- SnBr₂I₂ (space group C2/c, no. 15): LDA lowest optical phonon at the zone centre (negative if imaginary) 20.04 cm⁻¹